First-principles data

PBEsol run on Al₂Mg (#63) finished: DOS within ~0.2 eV of E_F = 0.415 states/eV per atom
PBE run on AlB₄Sb₅ (#8), substitutional phosphorus impurity at the antimony site (P_{Sb}) (site 2 of 5), 1 in 15 finished: a = 6.546 Å, lattice constant b = 3.778 Å, unit-cell parameter c = 16.17 Å, mean dopant–neighbour distance over the 4 closest atoms = 2.045 Å, change in average atomic volume = -3.122 %
MACE-MPA-0+D3(BJ) (machine-learned potential) run on PtSnS₄ (#10) finished: atomic volume = 20.5 Å³ per atom
PBE run on CoMnS₂ (#164), (10-10)-oriented surface, 8.5 Å film finished: magnetic moment per atom = 0.56 μ_B/atom
PBE run on Ni₂MgP (#62), (100)-oriented surface, 9.6 Å film (remark: doubtful: it includes the strain energy of another functional's geometry) finished: γ_surf = 1.34 J m-2
PBE run on GaAl₃N₄ (#6) finished: θ_D from the mean sound velocity = 811.1 K
LAK run on Al₆TaTi (#123), substitutional tungsten impurity at the tantalum site (W_{Ta}), 1 in 4 finished: DOS within ~0.4 eV of E_F = 0.257 states/eV per atom
PBE run on θ-aluminum(III) oxide (#12), (110)-oriented surface, 8.6 Å film finished: theoretical band gap = 3.18 eV; vs experimental value: bulk Al2O3 (θ, C2/m): band gap 7.4 eV
LDA run on Ga₄In₂P₂SbAs₃ (#1) (remark: doubtful: the gap is so narrow that the bands may be inverted) finished: m_e* = 0.02 m0
MACE-MPA-0 (machine-learned potential) run on Au₂Sr (#191), neutral strontium vacancy (V_{Sr}), 36-atom cell, Sr-rich finished: energy of formation = 3.18 eV
PET-OMat-S (machine-learned potential) run on FeRbCl₃ (#194) finished: atomic volume = 26.8 Å³ per atom
PBEsol run on Pt₃Te₂Se₄, ultrathin sheet finished: conduction band minimum below the vacuum level = 4.25 eV
HSE06@PBE run on thortveitite-type indium pyrosilicate, (110)-oriented surface, 15.4 Å film finished: conduction band minimum below the vacuum level = 4.23 eV
PBE+D3(BJ) run on BiSb₃Se₄Te₂ (#6), ultrathin sheet, 2 layers finished: conduction band minimum below the vacuum level = 4.71 eV
PBEsol run on TiHfSr₂O₆ (#87) (remark: without LO-TO splitting) finished: top zone-centre optical mode = 822 cm⁻¹
PBE run on Re (Cmcm) finished: a = 2.773 Å, lattice constant b = 4.806 Å, unit-cell parameter c = 4.481 Å, density = 20.71 g/cm3, mean distance to the closest neighbouring atom = 2.754 Å, mean bond length at the Re site for 12-fold coordination = 2.764 Å; vs experimental value: Re (hexagonal, P63/mmc): density 21 g/cm³ (293.15 K)